Computed values

CoFe (space group Pm-3m), in the TiCo lattice | DFT (PBE) | mean distance to the nearest neighbour: 2.582 Å | mean distance from the Fe site to its 8 nearest neighbours: 2.582 Å
MnFeNi6 (space group P4/mmm) | WC | net moment: 1.22 μB per atom
C15 lanthanum dialuminide | DFT (PBE) (remark: without LO-TO splitting) | top optical phonon: 313 cm⁻¹
ZnCaCd2Mg2Se6 (space group Cm) | DFT (PBEsol) | lowest optical phonon at the zone centre (negative if imaginary): 27.19 cm⁻¹ | mean electronic relative permittivity: 5.832 | long-wavelength refractive index (mean over directions): 2.415